Formula & Space group & Case & Functional & Remark & Lowest principal value of the force dipole tensor at defect charge q = 0 (positive when it dilates the crystal) [eV] & Intermediate eigenvalue of the elastic dipole tensor in charge state 0 (positive for lattice expansion) [eV] & Maximum eigenvalue of the elastic dipole tensor Pij for q = 0 (positive = expansive) [eV] \\
\hline
monoclinic InGaZnO4 (indium gallium zinc oxide) & #10 & antisite In on the Ga sublattice, chemically ordered cations, lowest-energy relaxed structure in each charge state & DD-r2SCAN & not checked against measurements & 9.0 & 10.6 & 10.8 \\